DFT results

ordered ZrSi<sub>0.5</sub>Ge<sub>1.5</sub> (space group C2) by DFT-LDA (remark: doubtful: it includes the strain energy of another functional's geometry) → formation energy -0.63 eV per atom